First-principles data

| Formula | Space group | Case | Theory | Remark | Result | experiment |
|---|---|---|---|---|---|---|
| monoclinic Ga2S3 | Cc | Ta substituting for Ga (site 2 of 2), 1 in 12 | DD-r2SCANH | - | calculated E$_{LUMO}$ − E$_{HOMO}$ 1.886 eV; M$_{tot}$ per cell 2 Bohr magnetons; largest atomic spin magnetic moment 0.975 Bohr magnetons | - |
| V$_{3}$Ru$_{2}$ | P4/mmm | (110) face, 4.2 Å film | vdW-DF3-opt1 | - | vacuum work function 4.79 eV | - |
| Co$_{4}$InO$_{8}$ | F$\bar{4}$3m | (001) face, 12.2 Å film | r2SCAN | - | average nearest-neighbor distance ⟨d$_{NN}$⟩ 1.880 Å; film thickness t from the outermost nuclear positions 10.41 Å; closest atom–atom distance 1.809 Å | - |
| CaMg$_{2}$CdTe$_{3}$Se | Immm | - | r2SCANh | doubtful: the cell and its end members may not have kept one structure | formation energy referenced to the I4/mmm phases of CaMg$_{2}$CdSe$_{4}$ and CaMg$_{2}$CdTe$_{4}$ 10.56 meV per atom | - |
| InGa$_{3}$Al$_{3}$N$_{7}$ | R3m | neutral N-site vacancy (VN) (site 2 of 7), 42-atom cell | HSE06 | - | calculated widest band gap in the vicinity of the Fermi level 1.686 eV; calculated E$_{LUMO}$ − E$_{HOMO}$ 0.000 eV | - |
| In$_{3}$B$_{3}$P$_{5}$As | P3m1 | Si substitutional on B (SiB) (next to 3 As and 1 P), 1 in 9 | r2SCAN-L | doubtful: it includes the strain energy of another functional's geometry | ΔE$_{sub}$ -0.23 eV | - |
| Y$_{5}$Zr$_{3}$N$_{8}$ | R$\bar{3}$m | neutral Zr-site vacancy (VZr), 32-atom cell | r2SCAN | - | average outward displacement of the defect's nearest neighbors 0.184 Å; largest displacement of a host atom 0.207 Å | - |
| CaMo2O6 | C2/m | - | r2SCAN | - | magnetic moment 0.22 μ_B/atom | - |
| Al$_{2}$O$_{3}$ | Cmc2$_{1}$ | (100) face, 19.4 Å film | HSE06 | - | calculated E$_{g}$ 3.45 eV | bulk Al2O3 (phase not stated): band gap 8.8 eV (approximate) |
| MoCo3Si4 | R3 | neutral Mo-on-Si antisite (next to 6 Co, 1 Mo and 6 Si), 32-atom cell | PBEsol | - | mean density of states in a window of roughly ±0.4 eV centred on E$_{F}$ 0.771 states/eV per atom | - |
| NaAg$_{2}$Cl$_{3}$ | I4/mmm | (100) face, 9.7 Å film | HISS | - | calculated E$_{g}$ 3.69 eV | - |
| ZnBi2O4 | C2/m | (010) surface, 8.5 Å film | HSE12s+SOC | - | CBM depth below vacuum 2.95 eV | - |
| In2Ga4Te5Se | - | sheet | r2SCAN+D4 | doubtful | CBM depth below vacuum 3.49 eV | - |
| Ca$_{3}$PClI$_{2}$ | P4/mmm | - | PBEsol+D3(BJ) | - | average electron effective mass 0.30 m₀ | - |
| Y2HfO5 | C2/c | - | r2SCAN | - | unit-cell parameter a 11.78 Å; lattice constant b 5.483 Å; length of lattice vector c 7.630 Å | - |
| Zr$_{2}$Ni$_{2}$GeSb | I$\bar{4}$2d | (110) face, 6.3 Å film | SevenNet-l3i5 (machine-learned potential) | - | E$_{surf}$ 1.35 J/m² | - |
| HfAl | - | (110) film, about 12 Å thick, with Zr for the outermost Hf | PBEsol | - | average nearest-neighbor distance ⟨d$_{NN}$⟩ 2.722 Å; z$_{max}$ − z$_{min}$ of the atomic positions 10.90 Å; minimum distance d$_{min}$ from a substitution site to any atom in the rest of the slab 2.809 Å | - |
| SrMg$_{2}$Rh$_{2}$ | P4/mbm | (100) face, 11.6 Å film | PBEsol | - | E$_{surf}$ 1.46 J/m² | - |
| MgSn2As2 | R-3m | (11-20) surface, 4.0 Å film | HSE06 | - | calculated E$_{g}$ 0.29 eV | - |
| NbAuAl | P$\bar{6}$m2 | (11$\bar{2}$0) face, 13.1 Å film | r2SCAN | - | vacuum work function 4.67 eV | - |
| ordered Sn$_{0.5}$Ge$_{0.5}$Se$_{2}$ | P1 | Te substitutional on Se (TeSe) (site 3 of 4), 1 in 24 | r2SCAN | - | ΔE$_{sub}$ 0.46 eV | - |
| ScAgSnS$_{3}$ | Cmcm | (010) face, 6.8 Å film | GAM | doubtful: it includes the strain energy of another functional's geometry | E$_{surf}$ 0.02 J/m² | - |
| Y5GeTe4 | I4/m | - | PBEsol | - | volume per atom 27.5 Å³/atom | - |
| IrRhCoAl$_{3}$ | P4mm | (110) face, 4.2 Å film | HSEsol | doubtful | mean density of states in a window of roughly ±0.2 eV centred on E$_{F}$ 0.385 states/eV per atom | - |
| PtNiAgAl3 | P3m1 | (11-20) surface, 7.2 Å film | HSE06 | - | vacuum work function 4.45 eV | - |
| CrN | I4/mmm | - | HSE06 | - | mean density of states in a window of roughly ±0.4 eV centred on E$_{F}$ 0.001 states/eV per atom; largest atomic spin magnetic moment 2.542 Bohr magnetons | CrN (phase not stated): ordered moment 2.36 μB (for Cr, 4.2 K, low-temperature distorted phase, neutron diffraction) |
| Ti3Pt2PdZn2Al | Amm2 | neutral Pt-on-Zn antisite, 27-atom cell, from the pure elements | BEEF-vdW | doubtful: it includes the strain energy of another functional's geometry | defect formation enthalpy ΔH$_{f}$ -0.71 eV | - |
| Ru$_{2}$CoNi$_{3}$Al$_{6}$ | P4mm | - | r2SCAN+rVV10 | - | mean density of states in a window of roughly ±0.4 eV centred on E$_{F}$ 0.404 states/eV per atom | - |
| BaMgPdAl | R3m | (11$\bar{2}$0) face, 8.9 Å film | HSE06 | doubtful: it includes the strain energy of another functional's geometry | E$_{surf}$ 0.72 J/m² | - |
| Ca$_{3}$N$_{2}$ | P$\bar{3}$m1 | (10$\bar{1}$1) face, 14.8 Å film | r2SCAN | - | CBM depth below vacuum 1.30 eV | - |
| CsAsF$_{4}$ | C2 | (100) face, 19.0 Å film | r2SCAN+SOC | doubtful: it includes the strain energy of another functional's geometry | E$_{surf}$ 0.10 J/m² | - |
| Cu$_{3}$NbS$_{3}$Se | R3m | neutral Nb-site vacancy (VNb), 32-atom cell, from the pure elements | PBEsol | - | defect formation enthalpy ΔH$_{f}$ 5.66 eV | - |